DFT results

harmonic transition-state theory on RPBE//rev-vdW-DF2 run on reaction Ru(CH₂CHCHCH₂)* + O* → Ru* + CH₂CHCHCH₂O* on Ru(101̄1) (remark: only an estimate, as no saddle converged) finished: log10 of the forward rate constant in s⁻¹ (200 °C, per site at unit coverages) = -9.7, log10 of the forward rate constant in s⁻¹ (300 °C, per site at unit coverages) = -5.7, log10 of the forward rate constant in s⁻¹ (400 °C, per site at unit coverages) = -2.9, log10 of the backward rate constant in s⁻¹ (300 °C, per site at unit coverages) = 3.1
DFT (PBEsol) run on diffusion of nitrogen along the Σ3 (111)[11̄0] symmetrical tilt grain boundary in face-centered cubic rhodium (remark: the same calculation in r2SCAN missed its lab check) finished: segregation energy from its most stable site in bulk Rh (negative if bound) = -0.01 eV
one-shot HSE06 on r2SCAN+rVV10 orbitals and geometries run on a free-standing (101) film of 12 cation layers cut from non-polar orthorhombic (Pbcn) ZrO2, indexed on a 5.0 × 5.6 × 5.2 Å cell, bare (remark: not checked against measurements; the Pbcn crystal isn't quite a minimum; the film left that phase as it relaxed, and what it became depends on the search; the k-mesh can miss a band edge) finished: ionisation energy (mean of both faces) = 7.38 eV, electron affinity (mean of both faces) = 1.83 eV, calculated band gap (counting any surface states) = 5.5 eV
transition-state theory on r2SCAN+rVV10 run on amorphous SiO₂ with 4.1 OH/nm², reaction O-H* + HfCp(NMe2)3 → O-Hf(C5H5)(NMe2)2* + HNMe2 (HfCp(NMe2)3 = (cyclopentadienyl)tris(dimethylamido)hafnium) at a full inhibitor layer of butyl(dimethylamino)dimethylsilane (bound by SiMe2(nBu)(NMe2) + H* → SiC6H15* + C2H7N; 2.1 per nm²), 1.45 nm² supercell, gas pressure 10 Pa (remark: not checked against measurements; an unconfirmed saddle; one patch of a glass that a learned potential made; the slab has a lower form; with estimated vibrations) finished: Arrhenius activation energy of the reaction from the adsorbed state (250 °C) = 0.93 eV, log10 of the prefactor of the reaction from the adsorbed state in s⁻¹ (250 °C) = 10.9, log10 of the rate constant of the reaction from the adsorbed state in s⁻¹ (250 °C) = 2.0, log10 of the reaction probability per collision (250 °C) = -10.9
PBEsol on HSE06 geometries run on amorphous SiO2 on amorphous InGaZnO4, O vacancy with added N (charge -1; 0.9 Å into the amorphous InGaZnO4 from the interface; nearest its centre are N at 0.0 Å, Si at 1.7 Å and Ga at 1.9 Å) in a stack (remark: atoms' shifts narrowly missed their lab check; one small model of the interface) finished: initial-state O 1s binding-energy shift caused by the defect (one atom 3.6 Å from the defect's centre) = -0.45 eV, initial-state In 3d binding-energy shift caused by the defect (one atom 3.6 Å from the defect's centre) = -0.24 eV
r2SCAN+rVV10//rev-vdW-DF2 run on CH₂C(O)CHN(CH₂)CH₂O/Cu(111) (remark: the same calculation in rev-vdW-DF2 missed its lab check) finished: formation energy (against CH4(g), H2O(g), NH3(g) and H2(g)) = 7.47 eV
HSE06 on r2SCAN geometries run on InGaZnO₄ with an amorphous structure, O atom (bonded to 1 In and 3 Zn at 1.97 to 2.09 Å), sample 1, generated by quenching, no defect introduced (remark: such values missed their lab check; a learned potential made the glass; the sign means little, as η is near 1) finished: quadrupole coupling C_Q of ¹⁷O = -2.31 MHz
PBE0-D3(BJ)//ωB97X-D3(BJ) run on gaseous Fe(CO)(NO)2, name: carbonyldinitrosyliron (remark: not checked against measurements) finished: vertical ionization energy = 8.17 eV, adiabatic ionization energy = 7.77 eV, vertical electron affinity = 1.23 eV, adiabatic electron affinity = 1.50 eV, anion vertical detachment energy = 1.61 eV
TASK run on N vacancy near the interface of Si₃N₄ on the polar faces of Al₀.₂₅Ga₀.₇₅N, N-face (0001̄) Al₀.₂₅Ga₀.₇₅N/a-Si₃N₄ interface 2, site 5.3 Å into the Si₃N₄, bonded to 3 Si (remark: one site in one model; a metastable level in HSE06; includes a wider rearrangement of the stack; the same calculation in HSE06 missed its lab check) finished: transition level above valence band of Al0.25Ga0.75N (+2/+1) = 1.48 eV
r2SCAN+SOC + Boltzmann transport with a constant mean free path run on α-MoSi2 in I4/mmm, r2SCAN structure (remark: not checked against measurements) finished: transverse orbital magnetoresistance Δρ/ρ (averaged over three axes, with field times mean free path at 100 T nm) = 0.48 %, transverse orbital magnetoresistance Δρ/ρ (averaged over three axes, with field times mean free path at 1000 T nm) = 29 %, longitudinal orbital magnetoresistance Δρ/ρ (averaged over three axes, with field times mean free path at 100 T nm) = 0.011 %, longitudinal orbital magnetoresistance Δρ/ρ (averaged over three axes, with field times mean free path at 1000 T nm) = 0.41 %
r2SCAN+rVV10//rev-vdW-DF2 run on the reaction CHNH* → HCN* + H* on Si-terminated TiSi(210) (axes b < c < a) (remark: the same calculation in rev-vdW-DF2 missed its lab check) finished: activation barrier from the adsorbed reactant = 1.34 eV
ωB97M-V//r2SCAN+rVV10 run on F-terminated α-Al₂O₃(0001) (10.2 F/nm²), reaction Al* + 3 F* + H(Me2amd)(g) → Al vacancy + AlF2(Me2amd)(g) + HF(g) (Me2amd = N,N'-dimethylacetamidinate) at a top Al atom (originally bonded to 3 F and 3 O), on a reconstructed surface, cell area 1.37 nm² (remark: r2SCAN+rVV10 missed its lab check on which materials etch; the starting site has a lower form; the surface has many rebuilt forms, and lower ones may exist) finished: overall reaction energy per atom removed = 4.19 eV
r2SCAN+rVV10//rev-vdW-DF2 run on the reaction Mo(C2H5)F3* → Mo(C2H5)F2* + F* on Mo(110) (remark: this method puts whole depositions too far uphill) finished: reaction energy (each species adsorbed separately) = -0.01 eV
HSE06 hybrid DFT run on rutile (TiO₂), Al atom occupying a Ti lattice site (Al_Ti), charge 0, spin 1/2, about C1 symmetry, nucleus: O with 2 Ti at 1.92 to 1.94 Å and 1 Al at 1.94 Å, 2.7 Å from the atom with the most spin finished: principal ¹⁷O hyperfine value (smallest in size) = -1.52 MHz, principal ¹⁷O hyperfine value (middle in size) = -1.69 MHz, principal ¹⁷O hyperfine value (largest in size) = -14.0 MHz, core-polarization part of the isotropic ¹⁷O hyperfine coupling = 3.27 MHz
r2SCAN-D4//ωB97X-D3(BJ) run on dissociation of gaseous SiF₂(NH₂) into SiF₂ and NH₂ (remark: not checked against measurements) finished: bond dissociation energy at 0 K = 2.74 eV
DFT (PBEsol) run on single Ir adatom at a B-type step on Ir(111) with Mn in every other edge site (remark: the same calculation in r2SCAN+rVV10 missed its lab check on metal adatoms; the added element's arrangement is assumed; one such structure, met by chance) finished: adsorption energy from the free atom, once it has entered or rearranged the surface = -8.056 eV
optB86b-vdW run on 5-layer stack of BN in Ab Bc Ab Bc Ca stacking, atomic planes listed from the bottom, A/B/C for anions and a/b/c for cations (remark: not checked against measurements) finished: mean electrostatic potential at layer 2's atoms minus layer 1's (from the bottom) = 156.8 mV, mean electrostatic potential at layer 3's atoms minus layer 2's (from the bottom) = -133.2 mV, mean electrostatic potential at layer 4's atoms minus layer 3's (from the bottom) = 139.4 mV, mean electrostatic potential at layer 5's atoms minus layer 4's (from the bottom) = 117.8 mV
PBE0-D3(BJ)//ωB97X-D3(BJ) run on gaseous Zr(NH2)2, name: diamidozirconium (remark: not checked against measurements) finished: anion vertical detachment energy = 0.45 eV
PBEsol ΔSCF on r2SCAN geometries run on monoclinic HfO₂ in P2₁/c, Li at an interstitial site (Liᵢ), charge +1, atom: Li with 5 O at 1.81 to 2.17 Å and 3 Hf at 2.42 to 2.83 Å, part of the defect (remark: such values missed their lab check, which had only other elements) finished: core-level Li 1s binding-energy shift (relative to Li on Hf's site at charge -3) = 1.07 eV
r2SCAN meta-GGA run on amorphous In-Ga-Zn oxide (In:Ga:Zn = 3:1:2), In atom (bonded to 5 O; 3.02 Å from the defect) at an O vacancy holding two H (charge +2; as one H on metal and a hydroxyl; the missing O was bonded to 4 In; nearest metals In at 2.0 Å, In at 2.2 Å, In at 2.3 Å, In at 2.5 Å and Ga at 3.5 Å) (remark: such values missed their lab check, which had only other elements; a learned potential made the glass; includes a lasting rearrangement of the glass; the sign means little, as η is near 1) finished: quadrupole coupling C_Q of ¹¹⁵In = 135 MHz, field-gradient asymmetry η = 0.95
ωB97M-V/C-PCM//B3LYP-D4 with no outer waters run on the aqueous equilibrium [Ge(OH)4] + C2H4O2 ⇌ [Ge(C2H3O2)(OH)3(H2O)], ligand, in any protonation state: acetate (remark: not checked against measurements, and ωB97M-V/SMD's mean absolute error on binding constants is 8.1 log units) finished: log10 of the equilibrium constant at 25 °C = -5.1
HSE06 hybrid DFT run on interstitial O in amorphous In-Ga-Zn oxide (In:Ga:Zn = 10:1:1), at a site where it rests at charge 0 as a peroxide ion, with O bonded to Zn at 2.10 Å, In at 2.28 Å, and O bonded to In at 2.18 Å, In at 2.19 Å, In at 2.37 Å, Fermi level at the conduction band minimum, against ½O2 (remark: a learned potential made the glass; not checked against measurements, and a related check on crystals missed; one site in one model; includes a lasting rearrangement of the glass) finished: formation energy (charge -2) = 0.15 eV
r2SCAN+rVV10 run on charge-compensated Sc-doped tetragonal Hf₀.₅Zr₀.₅O₂ (P42/nmc) with Sc on 6.25% of cation sites and vacancies on 1.56% of O sites, coherent with the (111) plane of the polar phase at -3% biaxial strain, in its own most stable orientation, one SQS supercell (Hf₁₅Zr₁₅Sc₂O₆₃) (remark: the tetragonal cell is distorted, and is tetragonal only on average) finished: density = 7.843 g/cm³, effective polar phonon frequency = 309 cm-1
r2SCAN+rVV10 on rescaled rev-vdW-DF2 geometries run on Pt in place of one Si atom in the top plane of the Co/Si-terminated CoSi(100) surface (remark: the same calculation in rev-vdW-DF2 missed its lab check on pure metals; the slab may have a lower magnetic state; the clean slab may be magnetic) finished: substitution energy (Pt taken from solid Pt, Si returned to solid Si) = 1.55 eV
PBE0-D3(BJ)/SMD//B3LYP-D4 with no outer waters run on aqueous half-reaction [RuF3(OH)2(H2O)]⁻ + H⁺ + e⁻ ⇌ [RuF3(OH)(H2O)2]⁻ (remark: the same calculation in ωB97M-V/SMD missed its lab check; the method's mean absolute error on like measurements is 0.38 V) finished: standard reduction potential vs SHE = 0.33 V
DFT-LDA run on anatase-type TiO₂–GeO₂ superlattice with (001) stacking, 1/1 cation-layer stacking, stress-free (remark: not checked against measurements) finished: energy relative to 0.5 anatase TiO2 + 0.5 rutile GeO2 = 170.1 meV per formula unit
r2SCAN+rVV10 run on TiO₂ in the rutile structure with In on 2 of the Ti sites and Li on 2 of the interstitial sites in 8 formula units, most stable of the configurations tested, unstressed, C2 space group (remark: not checked against measurements) finished: effective coordination number of In = 5.9, largest displacement of In from its ideal site = 0.07 Å, largest displacement of O from its ideal site = 0.21 Å, mean bond length of Li = 1.892 Å, shortest bond of Li = 1.800 Å, effective coordination number of Li = 4.2
RPBE-D3//r2SCAN+rVV10 run on atomic O adsorbed on fluorinated rutile GeO2(110), with 5.6 terminal F and 5.6 bridging F per nm², coverage of 0.93 nm⁻² (remark: not checked against measurements; depends on the slab's thickness) finished: adsorption energy (negative if bound) = -0.08 eV, adsorption energy (against half a free O2 molecule) = 2.82 eV
PBEsol at r2SCAN's lattice run on c-In₂O₃, Zn-N pair (Zn_In–N_O), defect charge +1, C1 point symmetry finished: bond length N-O (at the defect) = 1.379 Å
DFT (PBEsol) run on Ca₃Hg₂ in P4/mbm, crystal structure from r2SCAN finished: product ρλ of resistivity and mean free path (constant mean free path, along a) = 18.1 ×10⁻¹⁶ Ω m², product ρλ of resistivity and mean free path (constant mean free path, along c) = 15.0 ×10⁻¹⁶ Ω m², product ρλ of resistivity and mean free path (constant mean free path, from the conductivity's mean over directions) = 16.9 ×10⁻¹⁶ Ω m²
HSE06 hybrid DFT run on Ti-for-Hf substitution in a freestanding 1T-phase HfS₂ monolayer (remark: such values missed their lab check) finished: transition level above valence band (0/-1) = 1.67 eV, transition level below conduction band (0/-1) = 0.51 eV, transition level relative to the vacuum level (0/-1) = -5.39 eV, transition level above valence band (-1/-2) = 2.71 eV, transition level below conduction band (-1/-2) = -0.53 eV, transition level relative to the vacuum level (-1/-2) = -4.34 eV
transition-state theory on r2SCAN+rVV10 run on clean W(110), reaction Hf(NO3)4 → HfN4O12* (with its ring open) at a full inhibitor layer of bis(dimethylamino)dimethylsilane (bound by SiMe2(NMe2)2 → SiC4H12N* + C2H6N*; 1.3 per nm²), 1.48 nm² supercell, gas pressure 10 Pa (remark: not checked against measurements; with estimated vibrations) finished: log10 of the reaction probability per collision (250 °C) = 0.0